* clean W(110), reaction Hf(NMe2)4 → Hf(NMe2)3* + NMe2* (Hf(NMe2)4 = tetrakis(dimethylamido)hafnium) at a full inhibitor layer of benzoic acid (bound by PhCOOH → C7H5O2* + ½ H2; 2.0 per nm²), surface cell area 1.48 nm², p = 10 Pa: transition-state theory on r2SCAN+rVV10 (remark: not checked against measurements; the inhibitors move aside, over an unknown barrier; with estimated vibrations) log10(A / s⁻¹) for the reaction from the adsorbed state at 250 °C 8.2, log10 k_fwd (k_fwd in s⁻¹, adsorbed reactant) at 250 °C -13.0
* clean TiN(100), tricarbonyl(trimethylenemethane)ruthenium adsorbed on a full inhibitor layer of butylsilane (bound by SiH3(nBu) → SiC4H11* + ½ H2; 5.6 per nm²), less one molecule per cell,, slab cell with a surface area of 1.78 nm²: optB88-vdW//r2SCAN+rVV10 (remark: not checked against measurements) molecular E_ads, negative for exothermic adsorption -0.72 eV
* clean, unfunctionalized surface of amorphous Al2O3, reaction [C6H5N]H* + Ru(EtCp)2 → [C6H5N]Ru(EtCp)* + EtCpH (Ru(EtCp)2 = bis(ethylcyclopentadienyl)ruthenium) at a full inhibitor layer of aniline (bound by aniline → C6H6N* + H*; 2.7 per nm²), less one molecule per cell,, slab cell with a surface area of 1.11 nm²: r2SCAN+rVV10 (remark: not checked against measurements; crowded by its periodic images; one patch of a glass that a learned potential made) barrier height measured from the adsorbed state 3.75 eV
* clean Ru(0001), reaction [C4H9S]* + TiI4 → I* + [C4H9S]TiI3 at a full inhibitor layer of butanethiol (bound by BuSH → C4H9S* + ½ H2; 5.7 per nm²), less one molecule per cell,, slab cell with a surface area of 1.57 nm²: rev-vdW-DF2//r2SCAN+rVV10 (remark: not checked against measurements; from a constrained structure, not a true saddle; the products lie above the transition state; the top may be a constrained point on the way into the layer) ETS − E(separated reactants) 0.25 eV
* amorphous HfO2 with 6.7 OH per nm², trichloro(cyclopentadienyl)hafnium adsorbed on a full inhibitor layer of butanethiol (bound by BuSH + OH* → C4H9S* + H2O; 3.3 per nm²), 1.19 nm² cell: transition-state theory on optB88-vdW//r2SCAN+rVV10 (remark: not checked against measurements; one patch of a glass that a learned potential made; with estimated vibrations) kB T² d ln k_des/dT for molecular desorption at 250 °C 1.47 eV, log10 k_des (k_des in s⁻¹) for desorption of the intact molecule at 150 °C 1.4, log10 k_des (k_des in s⁻¹) for desorption of the intact molecule at 250 °C 4.8, log10 k_des (k_des in s⁻¹) for desorption of the intact molecule at 350 °C 7.0
* clean Cu(110), reaction MoO2Cl2 → MoO2Cl* + Cl* at a full inhibitor layer of butanethiol (bound by BuSH → C4H9S* + ½ H2; 5.6 per nm²), surface cell area 1.08 nm², p = 10 Pa: transition-state theory on r2SCAN+rVV10 (remark: not checked against measurements; from a constrained structure, not a true saddle; the inhibitors move aside, over an unknown barrier; the top may be a constrained point on the way into the layer; with estimated vibrations) Arrhenius Ea of the reaction from the adsorbed state at 400 °C 1.60 eV, log10 k_fwd (k_fwd in s⁻¹, adsorbed reactant) at 400 °C 0.2, log10 of the back-reaction rate constant in s⁻¹ at 400 °C -1.3, log10 of the gross forward rate per site in s⁻¹ at 400 °C, not corrected for the reverse reaction -9.8
* amorphous SiO2 with 4.1 OH/nm², reaction O-H* + Mo(MeCp)(CO)2(NO) → O-Mo(CO)2(NO)* + MeCpH (Mo(MeCp)(CO)2(NO) = dicarbonyl(methylcyclopentadienyl)(nitrosyl)molybdenum) at a full inhibitor layer of (dimethylamino)trimethylsilane (bound by SiMe3(NMe2) + H* → SiC3H9* + C2H7N; 2.8 per nm²), less one molecule per cell,, surface cell area 1.45 nm², p = 10 Pa: transition-state theory on HSE06-D3(BJ)//r2SCAN+rVV10 (remark: not checked against measurements; includes a rearrangement of the surface; one patch of a glass that a learned potential made; the slab has a lower form; with estimated vibrations) Arrhenius-form activation energy for release of the gaseous product from the surface at 250 °C 0.67 eV, common logarithm of k_des in s⁻¹ for the volatile product at 250 °C 11.2
* hydrogen-terminated silicon (110) surface with one H atom on each topmost Si, reaction GeCl4 → GeCl3* + Cl* (opening one of the surface's Si-Si bonds), surface cell area 1.25 nm², p = 10 Pa: transition-state theory on r2SCAN+rVV10 (remark: this method missed its lab check on sticking probabilities; a lower path may exist; a structure isn't fully relaxed; with estimated vibrations) log₁₀ of the net reaction rate per surface site (s⁻¹) at 150 °C, side reactions ignored -33.0, log₁₀ of the net reaction rate per surface site (s⁻¹) at 250 °C, side reactions ignored -26.6, log₁₀ of the net reaction rate per surface site (s⁻¹) at 350 °C, side reactions ignored -22.3, log₁₀ of the net reaction rate per surface site (s⁻¹) at 450 °C, side reactions ignored -19.1
* bare Mo(110), reaction C12H28NSi* → CH2* + C11H26NSi* at a full inhibitor layer of (dimethylamino)dimethyl(octyl)silane (bound by SiMe2(nOct)(NMe2) → SiC12H28N* + ½ H2; 2.6 per nm²), 1.54 nm² cell: r2SCAN+rVV10 (remark: this method missed its lab check on layers' densities and losses; an unconfirmed saddle) ΔE‡ 0.89 eV
* bare cubic TaN(100), distorted, full inhibitor layer of butylphosphonic acid (bound by BuPO3H2 → PC4H10O3* + ½ H2), 1.54 nm² cell, 5.2 molecules per nm²: optB88-vdW//r2SCAN+rVV10 (remark: r2SCAN+rVV10 missed its lab check on layers' densities and losses; its electronic state is in doubt; r2SCAN+rVV10's magnetism here may be an artefact) mean ΔEr per molecule -4.16 eV
* amorphous Ta2O5 with 4.7 OH/nm², reaction O-H* + MoCl5 → O-MoCl4* + HCl at a full inhibitor layer of trimethoxy(propyl)silane (bound by Si(nPr)(OMe)3 + H* → SiC5H13O2* + CH4O; 1.6 per nm²), slab cell with a surface area of 1.27 nm²: rev-vdW-DF2//r2SCAN+rVV10 (remark: not checked against measurements; one patch of a glass that a learned potential made; the slab has a lower form) ETS − E(separated reactants) 0.22 eV, barrier height measured from the adsorbed state 1.23 eV, TS energy on the inhibited surface relative to that on the uninhibited surface, each at its best site 2.16 eV, E(separated products) − E(separated reactants) -0.17 eV